{"formula": "RhIrO4", "sg": "P21/c", "xc": "r2SCAN meta-GGA", "net magnetic moment μ [μ_B/atom]": 0.03}
{"formula": "Rb2Os2Mo6O27", "sg": "P-1", "xc": "r²SCAN+U", "net magnetic moment μ [μ_B/atom]": 0.00}
{"formula": "Pd3TeSe5", "sg": "P21", "xc": "r²SCAN+rVV10", "net magnetic moment μ [μ_B/atom]": 0.00}
{"formula": "Ti2AgGa", "sg": "I4/mmm", "xc": "optB86b-vdW", "net magnetic moment μ [μ_B/atom]": 0.00}
{"formula": "Na2O2", "sg": "P63/mmc", "xc": "r2SCAN meta-GGA", "net magnetic moment μ [μ_B/atom]": 0.00}
{"formula": "ThMnSiN", "sg": "P4/nmm", "xc": "r2SCAN meta-GGA", "net magnetic moment μ [μ_B/atom]": 0.00}
{"formula": "BaTeO2F2", "sg": "P3121", "xc": "GGA-PBE", "net magnetic moment μ [μ_B/atom]": 0.00}
{"formula": "Ba2MnFeO6", "sg": "R-3m", "xc": "PBE+U", "net magnetic moment μ [μ_B/atom]": 0.40}
{"formula": "Ca(OH)2·H2O", "sg": "C2/m", "xc": "r²SCAN+rVV10", "net magnetic moment μ [μ_B/atom]": 0.00}
{"formula": "Cs3Sn3Bi", "sg": "R3c", "xc": "r²SCAN+rVV10", "net magnetic moment μ [μ_B/atom]": 0.00}
{"formula": "BaLaTiO4", "sg": "P4/nmm", "xc": "r2SCAN meta-GGA", "net magnetic moment μ [μ_B/atom]": 0.00}
{"formula": "C2I", "sg": "P2/c", "xc": "r²SCAN+rVV10", "net magnetic moment μ [μ_B/atom]": 0.00}
{"formula": "Mn7O12", "sg": "P-1", "xc": "GGA-PBE", "net magnetic moment μ [μ_B/atom]": 0.00}
{"formula": "Ba2CuPdO4", "sg": "Pmmm", "xc": "r2SCAN meta-GGA", "net magnetic moment μ [μ_B/atom]": 0.00}
{"formula": "RbCoCrF6", "sg": "F-43m", "xc": "r²SCAN+U", "net magnetic moment μ [μ_B/atom]": 0.67}
{"formula": "TlBiI4", "sg": "P2/c", "xc": "r²SCAN+rVV10", "net magnetic moment μ [μ_B/atom]": 0.00}